Q: What does r2SCAN meta-GGA give for LaNi2Al3 (Cmcm)?
A: The superconducting transition temperature for μ* = 0.10 is 0.00 K and the superconducting transition temperature for μ* = 0.16 is 0.00 K.

Task: estimate the r2SCAN meta-GGA result for cubic Li15Pd4 (I-43d).
Answer: superconducting transition temperature for μ* = 0.10 0.00 K and superconducting transition temperature for μ* = 0.16 0.00 K

Task: estimate the r2SCAN meta-GGA result for CaPt3P (P4/nmm).
Answer: superconducting transition temperature for μ* = 0.10 8.7 K and superconducting transition temperature for μ* = 0.16 6.3 K

Q: What does r2SCAN meta-GGA give for hexagonal NTa (P-62m)?
A: The superconducting transition temperature for μ* = 0.10 is 0.00 K and the superconducting transition temperature for μ* = 0.16 is 0.00 K.

Task: estimate the r2SCAN meta-GGA result for orthorhombic AgLa2Mg4Rh (Amm2).
Answer: superconducting transition temperature for μ* = 0.10 0.21 K and superconducting transition temperature for μ* = 0.16 0.00 K

Q: What does DFT (PBEsol) give for keithconnite (Pd20Te7)?
A: The superconducting transition temperature for μ* = 0.10 is 1.1 K and the superconducting transition temperature for μ* = 0.16 is 0.34 K.

Task: estimate the PBEsol + SOC result for 1T-Te2Ti (P-3m1).
Answer: superconducting transition temperature for μ* = 0.10 0.35 K and superconducting transition temperature for μ* = 0.16 0.00 K

Task: estimate the r2SCAN meta-GGA result for hexagonal La7Rh3 (P63mc).
Answer: superconducting transition temperature for μ* = 0.10 4.5 K and superconducting transition temperature for μ* = 0.16 2.8 K

Q: What does r2SCAN meta-GGA give for NbRh3Ga2 (P4/mmm)?
A: The superconducting transition temperature for μ* = 0.10 is 0.28 K and the superconducting transition temperature for μ* = 0.16 is 0.00 K.

Q: What does r2SCAN meta-GGA give for Sc2MgRh3 (P4/mmm)?
A: The superconducting transition temperature for μ* = 0.10 is 0.00 K and the superconducting transition temperature for μ* = 0.16 is 0.00 K.

Task: estimate the PBEsol + SOC result for Sc4AsTe3 (Cmmm).
Answer: superconducting transition temperature for μ* = 0.10 0.00 K and superconducting transition temperature for μ* = 0.16 0.00 K

Task: estimate the r2SCAN meta-GGA result for tetragonal Cu2InLu2 (P4/mbm).
Answer: superconducting transition temperature for μ* = 0.10 0.83 K and superconducting transition temperature for μ* = 0.16 0.18 K

Q: What does r2SCAN meta-GGA give for cubic BaGePt (P213)?
A: The superconducting transition temperature for μ* = 0.10 is 0.00 K and the superconducting transition temperature for μ* = 0.16 is 0.00 K.

Task: estimate the r2SCAN meta-GGA result for skutterudite NiSb3.
Answer: superconducting transition temperature for μ* = 0.10 0.73 K and superconducting transition temperature for μ* = 0.16 0.13 K

Task: estimate the r2SCAN meta-GGA result for tetragonal MgPtZn2 (I4/mmm).
Answer: superconducting transition temperature for μ* = 0.10 0.00 K and superconducting transition temperature for μ* = 0.16 0.00 K

Q: What does r2SCAN meta-GGA give for tetragonal Hf3Si2 (P4/mbm)?
A: The superconducting transition temperature for μ* = 0.10 is 0.78 K and the superconducting transition temperature for μ* = 0.16 is 0.11 K.

Task: estimate the PBEsol + SOC result for hexagonal PdRh2Sn3Y3 (P-62m).
Answer: superconducting transition temperature for μ* = 0.10 0.00 K and superconducting transition temperature for μ* = 0.16 0.00 K

Task: estimate the r2SCAN meta-GGA result for tetragonal NbPd6Zn (P4/mmm).
Answer: superconducting transition temperature for μ* = 0.10 0.00 K and superconducting transition temperature for μ* = 0.16 0.00 K

Q: What does r2SCAN meta-GGA give for HP-LaPdSn?
A: The superconducting transition temperature for μ* = 0.10 is 0.00 K and the superconducting transition temperature for μ* = 0.16 is 0.00 K.

Q: What does r2SCAN meta-GGA give for orthorhombic NTi2Zr (Cmmm)?
A: The superconducting transition temperature for μ* = 0.10 is 0.00 K and the superconducting transition temperature for μ* = 0.16 is 0.00 K.

Task: estimate the r2SCAN meta-GGA result for orthorhombic RuSiY (Pnma).
Answer: superconducting transition temperature for μ* = 0.10 3.5 K and superconducting transition temperature for μ* = 0.16 1.3 K

Q: What does r2SCAN meta-GGA give for orthorhombic Al5Au2Sr (Immm)?
A: The superconducting transition temperature for μ* = 0.10 is 0.36 K and the superconducting transition temperature for μ* = 0.16 is 0.00 K.

Q: What does PBEsol + SOC give for cubic PtRhZn2 (Fm-3m)?
A: The superconducting transition temperature for μ* = 0.10 is 0.00 K and the superconducting transition temperature for μ* = 0.16 is 0.00 K.

Task: estimate the r2SCAN meta-GGA result for SrRh4As2 (P42/mnm).
Answer: superconducting transition temperature for μ* = 0.10 0.25 K and superconducting transition temperature for μ* = 0.16 0.00 K